First-principles data

With PBEsol, we obtain for perovskite BaZrO3 with 1 Ga for Zr and 1 F for O in 8 formula units (lowest arrangement found, stress-free, space group P1) (remark: not checked against measurements; its symmetry isn't settled) a min. optical phonon freq. at Γ (40 atoms/cell, no NAC) of 15 cm-1 and a highest Γ-point optical phonon frequency (40-atom cell, without LO-TO splitting) of 798 cm-1.
Calculations on CH₃CH(CH₃)OH* → CH₃C(CH₃)OH* + H* on Rh(111) precovered with 6.0 Cl/nm² (1.01 nm² cell) with rev-vdW-DF2 (remark: this method missed its lab check on clean surfaces' barriers; the barrier may be too high, as the path starts above the reactants' lowest state; the barrier may be too low, as DFT didn't follow the whole path; any barrier to entering the layer is left out) yield a transition-state energy relative to the gas-phase reactant of 0.17 eV.
With r²SCAN on r²SCAN+rVV10 geometries, we obtain for a surface O atom (bonded to 2 Al; 4.9 Å below the adsorbate-free surface's top heavy atom) beside reacted Zr(NEtMe)4 (turned into C12H33N4Zr (with H from the slab, on O)) on amorphous Al₂O₃ bearing 7.2 OH groups per square nanometer (coverage 0.45 per nm²) (remark: one small patch, and a learned potential made the glass; the surface is metastable, as it has a lower form; other products may be lower) a Bader effective charge of oxygen in the ground state of -1.64 e and a QTAIM charge of O in the presence of the core hole, including the hole's charge of -0.91 e.
Calculations on W(CO)₆ on clean GaN(101̄0) (coverage 1.01 per nm², intact) with r²SCAN+rVV10 (remark: at best metastable, as a reacted form is lower in r2SCAN+rVV10) yield a minimum W-Ga distance between adsorbate W and surface Ga of 2.98 Å, a minimum O-Ga distance between adsorbate O and surface Ga of 2.05 Å, a minimum C-N distance between adsorbate C and surface N of 1.38 Å, a maximum change in W–C bond length upon adsorption of 0.213 Å and a maximum change in C–O bond length upon adsorption of 0.128 Å.
Calculations on the etch step H2O2(g) → H2O (near the surface, with no covalent bond to it) + O (on a further Ge and a further Si), with the surface's Ge-Si parted (the first reaction of H2O2 near the Si-Ge dimer bond of (*GeH)(*Si)2SiH) on (2×1) Si₀.₅Ge₀.₅(100) with one hydrogen atom chemisorbed on each atom of the surface dimers (near the site: one Ge that starts bonded to H at 1.54, Si at 2.40, Si at 2.46 and Ge at 2.44 Å, 1.22 nm² cell) with r²SCAN+rVV10 (remark: its k-points omit Γ, so the gap may be too wide; one random arrangement of the alloy) yield an energy of the highest occupied state of the initial slab, referenced to vacuum of -5.06 eV and an E_LUMO − E_vac of the slab before reaction of -3.38 eV.
Calculations on wurtzite-type AlN with zinc substituted on 8.33% and zirconium on 8.33% of the cation sites ((0001) film at +3% biaxial strain, one quasi-random Al40Zn4Zr4N48 cell, lowest unconstrained path found for polarization reversal in 48 formula units) with HSE06 on r²SCAN+rVV10 geometries yield a calculated band gap (at the transition state) of 3.34 eV.
Calculations on the gas-phase dissociative ionization e⁻ + MgCp(tBu) → Mg(tBu)⁺ + Cp + 2 e⁻ with ωB97M-V//ωB97X-D3(BJ) (remark: not checked against measurements) yield a minimum energy thermochemically required for the reaction at 0 K of 9.78 eV.
Calculations on Ru substituting for Al at the coincidence interface of Al₃Sc(111) with Ti-terminated TiN(111) (one solute atom per 0.87 nm², matched at 1:4 surface cells, rotated by 0°, TiN strained by -3.4% and -3.4%) with PBEsol (remark: not checked against measurements; an idealized interface, with no sites tried inside the TiN) yield a solute segregation energy to the energetically preferred site from a substitutional site in bulk Al₃Sc (negative if bound) of 0.29 eV.
Calculations on an O atom (bonded to 1 In and 2 Ga; 3.03 Å from the defect) at an O vacancy holding one H (charge -1; as H on metal; the missing O was bonded to 2 In, 1 Ga and 1 Zn; nearest metals Zn at 1.8 Å, Ga at 2.0 Å, In at 2.2 Å, In at 2.6 Å and In at 3.3 Å) in amorphous phase of In-Ga-Zn-O with 3:2:1 cation stoichiometry with HSE06 on r²SCAN geometries (remark: such values missed their lab check; a learned potential made the glass; it may ionize in a larger cell; metals trap two of the electrons, and in HSE06 such forms are almost never as stable as charge +1; includes a lasting rearrangement of the glass) yield a ¹⁷O quadrupole coupling C_Q (eQV_zz/h) of 5.83 MHz.
Calculations on the reaction SiH2* → SiH* + H* (decomposition of an adsorbed fragment; the group's H moves to a surface Ge atom that is bonded to its site) bridging neighbouring atoms of two dimers in one row (Ge and Ge) on otherwise clean Ge(001)-2×1 under −3.0% in-plane strain (2.41 nm² cell) with transition-state theory on rev-vdW-DF2//r²SCAN+rVV10 (remark: r2SCAN+rVV10 missed its lab check on barriers; a state with two lone dangling bonds may have a lower, spin-polarized form) yield a common logarithm of the reaction rate constant over the barrier (s⁻¹) at T = 300 °C of 3.9, a common logarithm of the reaction rate constant over the barrier (s⁻¹) at T = 400 °C of 5.3 and a common logarithm of the reaction rate constant over the barrier (s⁻¹) at T = 500 °C of 6.3.
Calculations on an ordered monolayer of the phosphonic acid C8H19O3P (R-PO(OH)2 → RPO3* + H2, R = octyl) on clean Ag(111) (3.97 molecules per nm², 2 per cell) with rev-vdW-DF2 (remark: not checked against measurements) yield an average reaction energy per adsorbate (uncoated surface and gas as reference, negative = favourable) of -0.27 eV, a grafting energy per unit area from the vapour onto the ungrafted surface (negative = favourable) of -1.1 eV/nm² and a substrate workfunction (WF) before SAM deposition of 4.80 eV.
With r²SCAN+rVV10, we obtain for MgCp2 adsorbed on bare GaAs(110) (coverage 0.74 per nm², intact) (remark: partly dissociated, with a bond stretched by over 18%) a surface deformation energy of 0.59 eV, a deformation energy of the adsorbate of 1.75 eV, a ΔE_int of the deformed adsorbate and slab of -3.31 eV and an E_c^nl contribution to E_ads of -0.52 eV.
Calculations on neutral Al–P bond hydrolysis in Al(OH)₂(H₂O)–PH₂ (AlP cluster model) in water (3 further explicit waters, in pure water, hydrolysis) with LC-ωPBE-D3(BJ)/SMD//B3LYP-D4 (remark: this method missed its lab check; the metal has fewer neighbors than in many solids, so may react far more easily than its film; the metal may hold too few waters; ωB97M-V's barriers on metals are below measured ones) yield a Gibbs free energy barrier at 25 °C (largest rise from the reactants or any preceding minimum) of 57.0 kJ/mol and a log10 of the pseudo-first-order Eyring rate constant per bond in s⁻¹ at 25 °C in pure water of 2.8.
With HSE06, we obtain for O-site C with added H close to the a-HfO₂/a-In₂O₃ interface (6.4 Å into the amorphous In2O3 from interface 1) (remark: one site in one model; includes a wider rearrangement of the stack; an unsure charge correction; its depth differs with its charge; not checked against measurements) a ΔE_pass relative to H₂ molecules, E_F at mid-gap of a-In₂O₃ (negative = exothermic) of -2.31 eV.
Calculations on a Ga atom (bonded to 4 O at 1.85 to 1.92 Å and 1 H at 1.95 Å; bonded to the added H; 1.0 Å into the amorphous InGa3Zn2O8 from the interface) at an O vacancy with added 2 H (charge +2; 0.1 Å into the amorphous Al2O3 from the interface) in a stack of a-Al₂O₃-coated a-InGa₃Zn₂O₈ with r²SCAN ΔSCF on HSE06 geometries (remark: atoms' shifts narrowly missed their lab check; one small model of the interface; includes a wider rearrangement of the stack) yield a defect-induced shift in the Ga 2p binding energy of the same atom of 0.18 eV.
Calculations on an ordered monolayer of the thiol C6HF5S (R-SH → RS* + H*, R = pentafluorophenyl, H* on a surface anion) on bare rutile TiO2(110) (3.49 molecules per nm², 2 per cell) with rev-vdW-DF2 (remark: sensitive to the slab's thickness; not every molecule is bonded to the surface; protons moved, so the layer isn't quite the equation's product) yield an average number of bonds to the surface of 1 per molecule, a length of the bond between the molecule's fluorine atom and the surface titanium atom of 2.36 Å and a length of the bond between the molecule's sulfur atom and the surface titanium atom of 2.42 Å.
Calculations on the reaction B-N + HCl → B-Cl + H-N of one molecule with one B-N bond in sp²-bonded amorphous BN (at one 1.45 Å bond picked for a low transition state, with the attacked B bonded to 3 N, and the leaving N to 3 B at angles of 112° and 115° to the bond) with rev-vdW-DF2 on r²SCAN+rVV10 geometries (remark: the same calculation in r2SCAN+rVV10 missed its lab check on reaction energies; the glass is a bond-switching model; the molecule falls apart with next to no barrier; the attacked bond doesn't fully break) yield an energy of the product minus that of the free molecule plus the empty glass of -0.98 eV.
With r²SCAN on r²SCAN+rVV10 geometries, we obtain for an N atom (bonded to O, and to 3 Al of the surface) of intact adsorbed NO on clean Al(111) (coverage 0.91 per nm²) (remark: at best metastable, as a reacted form is lower) a Bader effective charge of nitrogen in the ground state of -1.45 e, a QTAIM charge of N in the presence of the core hole, including the hole's charge of -1.17 e and an increase in the adsorbate's Bader electron population with the core hole (an overestimate of the charge transfer) of 0.54.
With r2SCAN, we obtain for interstitial H in the near-interface region of the Si₃N₄/GaN(11̄00) system (0.0 Å into the GaN from interface 2, bonded to 1 N at charge +1, bonded to 1 Si at charge -1) (remark: one site in one model; a metastable level in HSE06; the defect moves or rebonds away from this site; the H stays a proton, with its electrons on the stack's own atoms; its depth differs with its charge; the same calculation in HSE06 missed its lab check) a trap energy E_T − E_V for the 0/-1 transition, with respect to the GaN valence band of 2.21 eV.
With r2SCAN, we obtain for a substrate-free layer, 0.75 nm thick, parallel to the (101) plane of W₂N (I4₁/amd) (12 atomic layers, both faces W-terminated and cut 0.94 Å above the next N/W layer) (remark: magnetic here, unlike the bulk, perhaps spuriously; functionals differ widely on its moments; another spin state competes) a largest local magnetic moment on any atom of 0.40 μ_B, a lowest signed atom-resolved magnetic moment (positive along the largest moment) of -0.09 μ_B and a net magnetic moment per 12-atom cell (sum of atomic moments) of 0.70 μ_B.
With RPBE//rev-vdW-DF2, we obtain for the reaction Ir(MeCp)(cod)* → Ir(cyclo[CCH2CH2CHCHCH2CH2CH])(MeCp)* + H* on Ir(111) precovered with 3.7 NH per nm² (1.61 nm² cell, cod: 1,5-cyclooctadiene) (remark: the layer has a lower arrangement that the search missed; the search may have missed a lower arrangement of the layer; any barrier to entering the layer is left out) a transition-state energy relative to the gas-phase reactant of 2.03 eV.
With r²SCAN+rVV10, we obtain for F-substituted fluorinated rutile GeO₂(110) (1.9 O/nm² replaced, 2 F per O, starting from 5.6 terminal and 5.6 bridge-bonded F/nm²) (1.07 nm² cell) (remark: a rebuilt layer, which a real surface needn't reach; sensitive to the slab's thickness) a highest occupied energy level in the top half of the slab with respect to vacuum of -9.81 eV and a lowest unoccupied eigenvalue of the upper half of the slab, aligned to the vacuum level of -6.95 eV.
Calculations on the reaction MoH2Cp2* → MoH2(Cp)* + (Cp)* on Mo(110) precovered with 1.1 (Cp) per nm² (1.75 nm² cell) with rev-vdW-DF2 (remark: this method missed its lab check on clean surfaces' barriers; the clean surface was searched harder than the layer) yield an E_TS(covered) − E_TS(clean), both relative to the gas phase of 0.20 eV.
Calculations on the reaction Ni(dmap)2* → Ni(CH3N(CH3)CHCH(CH3)O)(dmap)* + H* on Ni/Si-terminated NiSi(111) precovered with 2.6 N(CH3)2 per nm² (1.54 nm² cell, dmap: 1-dimethylamino-2-propoxide) with r²SCAN+rVV10//rev-vdW-DF2 (remark: the same calculation in rev-vdW-DF2 missed its lab check on clean surfaces' barriers; the layer rearranges into a higher form than its reference, and a lower one may exist) yield an E_a from the adsorbed reactant of 2.19 eV.
Calculations on a technetium dopant on a zirconium site (Tc_Zr) in baddeleyite (ZrO₂) (net spin 3 μB at charge 0 and 2 μB at charge -1) with DD-r²SCAN yield a ΔQ (0/-1) of 1.26 amu^½ Å and a largest shift in atomic position between the relaxed 0 and -1 charge states of 0.13 Å.
Calculations on a single Pb adatom on the Ru(0001) surface with r²SCAN+rVV10 (remark: the program warned about an electronic state) yield a minimum adatom–Ru distance at the TS of the lowest-barrier hop of 2.74 Å, a vertical distance above the clean surface's outermost atom at the saddle of the minimum-barrier hop of 2.36 Å, a Bader partial charge at the lowest-barrier hop's transition state of 0.39 e and an abs(m_s) of the adatom from Hirshfeld partitioning, saddle point of the lowest-barrier hop of 0.00 μ_B.
Calculations on fluorine atoms inserted at random interstitial positions in Al₃Sc (Pm3̄m) (5.8 per 100 lattice sites, atoms at rest, averaged over directions) with PBEsol + Kubo-Greenwood (remark: not checked against measurements; the interstitials may not be on their most stable site) yield a residual resistivity ρ_0 of 66.8 μΩ cm and a ρ_res/c (c = defect concentration) of 12 μΩ cm per % of sites.
Calculations on a Ga atom (bonded to 4 O; to 5 O without the defect; 2.23 Å from the defect) at an O vacancy (charge +2; the missing O was bonded to 3 Ga; nearest metals Ga at 1.6 Å, Ga at 2.2 Å, Ga at 2.6 Å, Ga at 3.3 Å and Ga at 3.4 Å) in amorphous gallium zinc oxide with an atomic Ga:Zn ratio of 5:1 with r2SCAN (remark: not checked against measurements; a learned potential made the glass; includes a lasting rearrangement of the glass; without the cell's charged background, about 0.2 eV higher per unit of positive charge; with the core hole its sign may differ) yield a ΔE_B(Ga 1s, initial state) with respect to the pristine-film Ga average of 0.12 eV and a Ga 1s binding energy shift in the initial-state approximation, relative to the same atom without the defect of 0.09 eV.
With r²SCAN+rVV10, we obtain for the reaction AlMe2(OiPr) → AlMe(OiPr)* + Me* (dissociative adsorption) on clean Co(0001) (0.84 nm² cell) (remark: the saddle covers only a later part of the step) a transition-state Bader charge of the reacting Al atom of 2.23 e and a transition-state Bader charge of the reacting C atom of -0.45 e.
With HSE06 on r²SCAN geometries, we obtain for a Zn atom (bonded to 4 O; 3.74 Å from the defect) at an O vacancy with one H 3.1 Å away (charge -1; as H on metal; the missing O was bonded to 3 Ga; the metals nearest to the vacant site are Ga at 1.6 Å, Ga at 2.3 Å, Ga at 2.6 Å, Ga at 3.0 Å and Zn at 3.2 Å) in amorphous phase of In-Ga-Zn-O with 1:4:1 cation stoichiometry (remark: such values missed their lab check; a learned potential made the glass; it may ionize in a larger cell; metals trap two of the electrons, and in HSE06 such forms are almost never as stable as charge +1; includes a lasting rearrangement of the glass) a QCC C_Q for Zn-67 of -30.5 MHz.
With r²SCAN molecular dynamics, we obtain for one impact of a neutral 25 eV Ne atom on fluorinated m-HfO₂(1̄11) (18.3 F/nm²) (incident along the normal, aimed at a point 0.1 Å from the highest Hf atom, on a line that passes 0.54 Å from F 1.8 Å above the top and 0.10 Å from Hf at the top, slab at 0 K) (remark: one trajectory, not a mean) a maximum depth d_max of Ne below the topmost host atom (negative above it) of -1.74 Å, a closest-approach distance r_min of the projectile to any fluorine atom of 1.30 Å, a closest-approach distance r_min of the projectile to any hafnium atom of 2.35 Å, a closest-approach distance r_min of the projectile to any oxygen atom of 1.87 Å, a largest recoil energy imparted to any one oxygen atom of the target of 0.92 eV and a largest recoil energy imparted to any one hafnium atom of the target of 0.72 eV.
With r2SCAN, we obtain for an O atom (bonded to 2 In, 1 Ga and 1 Zn; to 1 In, 1 Ga and 1 Zn without the defect; 3.43 Å from the defect) at an O vacancy (charge +2; the missing O was bonded to 2 Ga and 2 Zn; nearest metals Ga at 2.1 Å, Zn at 2.2 Å, Zn at 2.4 Å, Ga at 2.4 Å and Zn at 3.2 Å) in amorphous phase of In-Ga-Zn-O with 2:1:3 cation stoichiometry (remark: not checked against measurements; a learned potential made the glass; without the cell's charged background, about 0.2 eV higher per unit of positive charge; with the core hole its sign may differ) a ΔE_B(O 1s, initial state) with respect to the pristine-film O average of 0.20 eV and an O 1s binding energy shift in the initial-state approximation, relative to the same atom without the defect of 0.14 eV.